Calculated properties

We ran rev-vdW-DF2 on CH2/Ru(0001) with 1.3 preadsorbed C6H5C2H5 per nm² (1.59 nm² cell, PhEt: ethylbenzene) (remark: this method missed its lab check on clean surfaces; the clean surface's cell may differ in width) and found that its change in adsorption energy from the clean surface (positive if weaker) is 0.05 eV.